DFT results

At the RPBE on r²SCAN+rVV10 geometries level, a Pca2_1 Hf<sub>0.5</sub>Zr<sub>0.5</sub>O<sub>2</sub>(001) ferroelectric capacitor with Si-terminated CoSi<sub>2</sub>(001) electrodes under short-circuit boundary conditions (8 cation planes thick, ordered alloy, fluorite-type CoSi2 strained to fit the film, abrupt single-domain model, polarization counted from cubic fluorite, with 1/2 N added for each outermost cation at its top interface, polarized away from the top interface) (remark: not checked against measurements; the electrode is strained by up to 5.1%; includes any change in the interface's reconstruction) shows a ΔE vs. the stoichiometric interface (ref. N<sub>2</sub>, 0 K, uncorrected) of -1.04 eV per N added.
According to r²SCAN ΔSCF, a Zn atom (neighbours O at 1.97, 2.05, 2.17 and 2.49 Å; H at 1.63 Å; nearest metal Ga at 2.90 Å; 1.63 Å from the defect) at an O vacancy with one H 2.5 Å away (charge -1; as H on metal; the missing O was bonded to 1 Ga and 2 Zn; the metals nearest to the vacant site are Ga at 1.6 Å, Zn at 1.7 Å, Zn at 2.2 Å, Ga at 2.9 Å and Ga at 3.3 Å) in amorphous Ga-Zn oxide (Ga:Zn = 1:1) (remark: not checked against measurements; a learned potential made the glass; metals trap two of the electrons; without the cell's charged background, about 0.2 eV higher per unit of positive charge) has a Zn 2p XPS binding energy shift vs. the mean over Zn atoms in the defect-free film of -0.16 eV.
At the r2SCAN level, arsenic on Si sites in the tetragonal WSi<sub>2</sub>(110) / Ta-terminated WC-type TaN(0001) coincidence interface (solute occupying the most open Si site, one per 0.71 nm², surface cells matched 4:9, rotated by 0.2°, TaN strained 3.1% and 2.3%) (remark: not checked against measurements; an idealized interface, with no sites tried inside the TaN) shows an E<sub>seg</sub> vs. substitutional solute in bulk WSi<sub>2</sub> (E<sub>seg</sub> < 0: segregation favored) of -0.14 eV.
According to HSE06, a zirconium substitutional on aluminum in corundum (aluminum(III) oxide) (M<sub>tot</sub> = 0 μ_B at q = +1, M<sub>tot</sub> = 1 μ_B at q = 0) (remark: the carrier changes its orbital on the way; from an extrapolated curve; such barriers missed their lab check, and real ones can be far lower) has a classical electron-capture energy barrier from the crossing of the configuration-coordinate curves, initial charge +1 of 0.13 eV.
At the r²SCAN+rVV10 level, the reaction GeH4(g) → GeH3* + H* (dissociative adsorption; GeH3 goes to the Ga atom and H to the As atom) at two bonded surface atoms (bare Ga and bare As) on GaAs(110) surface without adsorbates (A = 1.35 nm² per surface cell) (remark: this method missed its lab check on barriers) shows an activation energy from the adsorbed state of 1.17 eV, an E<sub>TS</sub> − E(separated reactants) of 0.80 eV, a ΔE‡_rev of 0.85 eV and an overall barrier height, largest energy difference between any state and a later, higher one of 1.17 eV.
According to harmonic transition-state theory on rev-vdW-DF2, CH<sub>3</sub>C(CH<sub>2</sub>)N* → CH<sub>3</sub>CN* + CH<sub>2</sub>* on Si-terminated CoSi<sub>2</sub>(111) with 16.1 preadsorbed Si atoms/nm² (in-plane cell area 1.12 nm²) (remark: this method missed its lab check on clean surfaces' barriers) has a decadic logarithm of the forward rate coefficient in s⁻¹ at 200 °C of -6.1, a decadic logarithm of the forward rate coefficient in s⁻¹ at 300 °C of -2.7, a decadic logarithm of the forward rate coefficient in s⁻¹ at 400 °C of -0.4 and a common logarithm of the rate constant of the back reaction in s⁻¹ per site, at 300 °C and unit coverages of 8.6.
At the r2SCAN level, Mg and Zr co-doped wurtzite AlN (8.33% and 8.33% of cation sites, respectively) ((0001)-oriented film at -2% epitaxial strain, biaxial, one Al<sub>40</sub>Mg<sub>4</sub>Zr<sub>4</sub>N<sub>48</sub> special quasirandom structure, uniform switching through the hexagonal layered (h-BN-type) phase) (remark: not checked against measurements) shows a switching barrier E<sub>b</sub> of 475.3 meV per formula unit, a relative energy of the reversed state (initial state = 0, dopants not redistributed) of 5.8 meV per formula unit and a spontaneous polarisation along c, taken as half the switched charge of 134.5 μC cm⁻².
At the DD-r²SCAN level, Cl on Te's site next to a vacancy of Cd in zinc-blende CdTe (F-43m) (in its lowest form at each charge) (remark: not checked against measurements) shows a minimum principal component of the elastic dipole tensor, charge state -1, Fermi level at the valence band maximum (positive for expansion) of -8.7 eV, a P<sub>2</sub> (principal elastic dipole components ordered P<sub>1</sub> ≤ P<sub>2</sub> ≤ P<sub>3</sub>, positive = expansive), q = -1, E<sub>F</sub> = E<sub>VBM</sub> of -8.7 eV and a largest principal value of the elastic dipole tensor in charge state -1 with the Fermi level at the VBM (positive for lattice expansion) of -6.3 eV.